Computed values

## C49-titanium disilicide(131) surface
r2SCAN meta-GGA results
work function: 4.49 eV
experimental value: TiSi2 (Fddd): work function = 3.95 eV

## zirconium nitride fluoride (No. 14)
r2SCAN meta-GGA results
bulk modulus: 162 GPa

## Nd3B2N4 (Immm), (121) surface
DFT (PBEsol) results
surface energy: 1.26 J/m2

## Rh2O3(II)-type ferric oxide
r²SCAN+U results
density: 5.38 g/cm³
energy above competing phases: 58 meV/atom
experimental value: Fe2O3 (hexagonal, R-3c): density = 5.24 g/cm³

## magnesium pyrosulfate (No. 2)
HSE06 hybrid DFT results
net moment: 0.00 μB/atom

## Co3Te8 (R-3)
r2SCAN meta-GGA results
energy of formation: -0.10 eV/atom

## Sc4Ge2C (I4/mmm)
DFT (PBEsol) results
density: 4.32 g/cm³
energy above competing phases: 23 meV/atom
states at Fermi level: 0.11 per eV per atom

## LaFeTeO6(10-10) surface (No. 163)
r²SCAN+U results
surface energy: 1.12 J/m2

## AgCd2AlTe4 (No. 121)
DD-r²SCANH with spin-orbit coupling results
computed band gap: 1.89 eV

## Zr4GaN2 (No. 63)
r²SCAN+rVV10 results
volume: 15.5 Å³/atom

## Pu2B3C2 (No. 65)
r2SCAN meta-GGA results
volume: 12.3 Å³/atom

## Pr12Ni6Bi (Im-3)
r²SCAN+rVV10 results
volume: 27.2 Å³/atom

## Ba3Ge5 (Cmcm), compare: mixture
DFT (PBEsol) results
volume in PBEsol: 27.76 Å³ per atom
formation energy in PBEsol: -0.619 eV per atom

## Fe8VO4(PO4)7 (P1), (001) surface
r²SCAN+U results
surface energy: 0.62 J/m2

## Tb4RuGa12 (No. 229)
r2SCAN meta-GGA results
energy of formation: -0.63 eV/atom

## BeZnSi2As4 (No. 82), Zn-site Li
the study of a defect (r²SCAN, against HSE06's band edges) results
defect's formation energy in mid-gap, under the growth that favours it: 0.31 eV
defect's formation energy in mid-gap on its cheapest site, under the growth that favours it: 0.31 eV